Calculated properties

compound  method  remark  result
decomposition of adsorbed CH3C(O)2CC(CH)O to adsorbed CH3C(O)O and adsorbed CHC(C)O on the Ru(10-15) surface  harmonic transition-state theory on optB88-vdW//rev-vdW-DF2  the same calculation in rev-vdW-DF2 missed its lab check on barriers  log10 of the forward rate constant in s⁻¹ at 200 °C 6.4; log10 of the forward rate constant in s⁻¹ at 300 °C 7.7; log10 of the forward rate constant in s⁻¹ at 400 °C 8.6; common logarithm of the rate constant of the back reaction in s⁻¹ per site, at 300 °C and unit coverages -2.8
SiH3N(CH3)2* → SiH2N(CH3)2* + H* on Mo(321)  harmonic transition-state theory on optB88-vdW//rev-vdW-DF2  the same calculation in rev-vdW-DF2 missed its lab check on barriers; it probably has a faster way to split  log10 of the forward rate constant in s⁻¹ at 200 °C 13.0; log10 of the forward rate constant in s⁻¹ at 300 °C 13.1; log10 of the forward rate constant in s⁻¹ at 400 °C 13.1; common logarithm of the rate constant of the back reaction in s⁻¹ per site, at 300 °C and unit coverages 5.9; common logarithm of the reaction probability per molecule striking the surface from the gas at 300 °C 0.0